Compound	Symmetry	Case	Functional	Remark	Result
Ga4NPAs2	I-4	+1% biaxial strain in the (001) plane	PET-OMAD-S (machine-learned potential)	-	volume 18.8 Å³/atom
WMoS4	P-6m2	-	PET-OMAD-S+D3(BJ) (machine-learned potential)	-	lowest optical phonon at the zone centre (negative if imaginary) 37.54 cm⁻¹
tetragonal ordered In₀.₅Al₀.₅P	P4̄m2, #115	-	LDA	-	volume 22.3 Å³/atom
orthorhombic BaTeF₆	Fdd2, #43	-	r2SCAN	-	longest distance from Ba to its first shell of neighbours 3.119 Å
Ir3In	Pm-3m	-	PBEsol	-	calculated band gap 0.00 eV
rhombohedral ordered Sn₀.₂Si₀.₈	R3̄m, #166	(101̄0) in-plane biaxial strain of +1.2%	PET-OMat-S (machine-learned potential)	-	volume 23.6 Å³/atom
cubic HgNiF₃	Pm3̄m, #221	antiferromagnetic order between adjacent (110) planes	LDA	-	calculated band gap 0.00 eV
tetragonal Au₅Pt₃	P4mm, #99	-	EAM (force field)	-	shear modulus (Hill average) 32.80 GPa; Young's modulus (Hill average) 92.80 GPa; elastic constant C11 266.6 GPa; elastic constant C12 145.7 GPa; elastic constant C13 162.9 GPa; elastic constant C33 185.8 GPa
GeTeSe4	Cmmm	at 1.5 GPa	PET-OMat-S (machine-learned potential)	-	volume 26.8 Å³/atom
trigonal cadmium chloride (CdCl₂)	P3̄m1, #164	-	PBE+D3(BJ)	without LO-TO splitting	highest zone-center phonon 222 cm-1
TiTaSiGe	Pmmm	-2% uniaxial strain along [100]	PBE	-	lattice constant a 3.543 Å; lattice constant b 4.673 Å; lattice constant c 7.673 Å; density 8.615 g/cm³; mean distance to the nearest neighbour 2.596 Å; shortest distance from Ge to its first shell of neighbours 2.579 Å
orthorhombic ReMo₂TaS₈	Pmm2, #25	(010) in-plane biaxial strain of -1.5%	r2SCAN+D3(BJ)	-	volume 17.6 Å³/atom